Calculated properties

1. dichromium phosphide (Cr2P) in #62: PET-OMat-S (machine-learned potential) lowest ω_opt(Γ) (< 0 if imaginary) 22.78 cm⁻¹
2. AgAuNiSb in #156: PET-OMat-S (machine-learned potential) lowest ω_opt(Γ) (< 0 if imaginary) 23.60 cm⁻¹
3. SnClF3 in #63, at 4 GPa: r2SCAN+D3(BJ) lowest ω_opt(Γ) (< 0 if imaginary) 55.43 cm⁻¹
4. ThCu2As2 in #164: MACE-MPA-0 (machine-learned potential) lowest ω_opt(Γ) (< 0 if imaginary) 66.92 cm⁻¹
5. Mn2FeIr2CoGa2 in #115: PBEsol lowest ω_opt(Γ) (< 0 if imaginary) 77.03 cm⁻¹
6. GaBN2 in #156: LDA lowest ω_opt(Γ) (< 0 if imaginary) 265.9 cm⁻¹
7. La2NiAgGe4 in #38: SevenNet-0 (machine-learned potential) lowest ω_opt(Γ) (< 0 if imaginary) 49.93 cm⁻¹
8. Hg4ZnSe2Te3 in #160: SevenNet-0 (machine-learned potential) lowest ω_opt(Γ) (< 0 if imaginary) 15.19 cm⁻¹
9. CaCuTe2 in P4/mmm: PBEsol lowest ω_opt(Γ) (< 0 if imaginary) -41.71 cm⁻¹, reflectivity R(λ = 589 nm) 38.10 %, n at 589 nm 3.102, extinction coefficient at 589 nm 1.794, n at 193 nm 1.440, extinction coefficient at 193 nm 1.967
10. CO2 in Pbcn: rVV10 lowest ω_opt(Γ) (< 0 if imaginary) -33.09 cm⁻¹
11. Sn6SiO8 in #216: SevenNet-0 (machine-learned potential) lowest ω_opt(Γ) (< 0 if imaginary) -67.20 cm⁻¹
12. PuCoC2 in Amm2, +0.75% biaxial strain in the (001) plane: PBEsol lowest ω_opt(Γ) (< 0 if imaginary) 167.8 cm⁻¹
13. rubidium germanium chloride (RbGeCl3) in #38: PET-MAD-S 1.6 (machine-learned potential) lowest ω_opt(Γ) (< 0 if imaginary) -136.1 cm⁻¹
14. hexagonal K3Bi in P63/mmc, at 1 GPa: LDA lowest ω_opt(Γ) (< 0 if imaginary) 30.68 cm⁻¹
15. Pd9AuSn2 in #123: r2SCAN lowest ω_opt(Γ) (< 0 if imaginary) 60.43 cm⁻¹
16. Hf2TiAl3C2 in #156: PET-OMat-S (machine-learned potential) lowest ω_opt(Γ) (< 0 if imaginary) 44.83 cm⁻¹
17. Co5Al in #123: PBEsol lowest ω_opt(Γ) (< 0 if imaginary) 126.9 cm⁻¹
18. Cr4Fe in I4/m: MEAM (force field) lowest ω_opt(Γ) (< 0 if imaginary) 216.2 cm⁻¹
19. Hf6CoSe2 in #189: MACE-MPA-0 (machine-learned potential) lowest ω_opt(Γ) (< 0 if imaginary) 67.33 cm⁻¹
20. CsNa2Bi in Pmmn: PBEsol lowest ω_opt(Γ) (< 0 if imaginary) 38.54 cm⁻¹
21. In4BPAs4 in #44: GFN1-xTB (tight binding) lowest ω_opt(Γ) (< 0 if imaginary) -267.4 cm⁻¹
22. NaCuS in #194: PET-MAD-S 1.6 (machine-learned potential) lowest ω_opt(Γ) (< 0 if imaginary) 68.56 cm⁻¹
23. InAu2SnBi in #12: PBEsol lowest ω_opt(Γ) (< 0 if imaginary) 14.36 cm⁻¹
24. Ca2AlSbO6 in #225: MACE-MPA-0 (machine-learned potential) lowest ω_opt(Γ) (< 0 if imaginary) -204.7 cm⁻¹
25. C10H8N2S in #2, at 1.5 GPa: MACE-MPA-0+D3(BJ) (machine-learned potential) (remark: doubtful: it relaxed to a cell whose proportions differ from the given one's by over 8%) lowest ω_opt(Γ) (< 0 if imaginary) 54.90 cm⁻¹
26. SrCa3Zn2N2As2 in #6: PET-OMat-S (machine-learned potential) lowest ω_opt(Γ) (< 0 if imaginary) 68.43 cm⁻¹
27. C2H2BClF3N in #2, at 1 GPa: r2SCAN+D3(BJ) lowest ω_opt(Γ) (< 0 if imaginary) 48.71 cm⁻¹
28. BaPd2In5 in #71: PET-OMat-S (machine-learned potential) lowest ω_opt(Γ) (< 0 if imaginary) 44.76 cm⁻¹
29. Ti3Ir in #71: HSE06 lowest ω_opt(Γ) (< 0 if imaginary) 154.6 cm⁻¹
30. Ga4B3Sb7 in #146: MACE-MPA-0 (machine-learned potential) lowest ω_opt(Γ) (< 0 if imaginary) 58.70 cm⁻¹
31. Nb6Mn7 in R-3m: PET-OMat-S (machine-learned potential) lowest ω_opt(Γ) (< 0 if imaginary) 73.04 cm⁻¹
32. Nb5VCoCu in #25: PBEsol lowest ω_opt(Γ) (< 0 if imaginary) 117.3 cm⁻¹